DFT results

HSE12s gives kesterite-type CZSiS an elastic constant C33 of 109.0 GPa, an elastic constant C44 of 48.76 GPa, a VRH Poisson's ratio of 0.299, a speed of sound (longitudinal, polycrystalline) of 5.623 km/s, a shear sound speed (polycrystalline) of 3.010 km/s and an elastic-constant Debye temperature T_D of 378.9 K.

PBEsol gives cubic MgTaCu₄ (F4̄3m, #216) (+1.5% (001) biaxial strain, out-of-plane dimension fixed) a DOS within ~0.2 eV of E_F of 0.722 states/eV per atom, a ΔE vs. the undeformed cell of 5.831 meV/atom and a mean in-plane normal stress in the tension-positive convention of 4.635 GPa.

r2SCAN predicts that TiNi7 (P-6m2) has an average volume per atom of 11.0 Å^3/atom.

PET-OMat-S (machine-learned potential) gives CoHfF6 (R-3) an incompressibility of 34 GPa.

rev-vdW-DF2 gives monoclinic PtNb₂Te₆ (C2/m, #12) an average volume per atom of 26.3 Å^3/atom.

r2SCAN predicts that cubic TiGa₇ (Fm3̄m, #225) (-1% equibiaxial strain in (001)) has an average volume per atom of 16.4 Å^3/atom.

EAM (force field) gives orthorhombic Co₆PdNi (Pmm2, #25) (remark: without LO-TO splitting) an ω_max(Γ) of 307 cm⁻¹.

PBEsol gives an isolated sheet of SnHfS₂Se₂ a lowest optical-branch frequency at the BZ center (negative for an imaginary mode) of 32.08 cm⁻¹.

r2SCAN+D3(BJ) predicts that C6H10N2O4 (Ibam) has a hole effective mass (harmonic mean over directions) of 3.682 m0.

MS-B86bl predicts that tetragonal TiAu₄ (I4/m, #87) (+0.5% [100] uniaxial strain) has a DOS within ~0.2 eV of E_F of 0.598 states/eV per atom.

HSE06 gives monoclinic NiTlTe (C2/m, #12) a calculated band gap of 0.00 eV.

PBEsol gives trigonal RuMo₄Ni (P3m1, #156) (at a pressure of 10 GPa) a DOS within ~0.2 eV of E_F of 0.929 states/eV per atom.

r2SCAN0 gives monoclinic Sr₂CaBr₆ (C2/m, #12) (+1.5% [001] uniaxial strain) a calculated direct band gap of 6.510 eV.

TM gives rhombohedral Hf₂Zr₂NbN₅ (R3̄m, #166) (remark: doubtful: it includes the strain energy of another functional's geometry) an E_f of -1.74 eV per atom.

r2SCAN gives orthorhombic WInO₄ (Cmmm, #65) (-2% [010] uniaxial strain) a ΔE vs. the undeformed cell of 4.503 meV/atom and a σ (uniaxial, tension positive) of -5.694 GPa.

HSE06+D3 gives CSe (Pnma) (at 1 GPa) (remark: doubtful: two programs disagree under rev-vdW-DF2) a calculated direct band gap of 3.597 eV.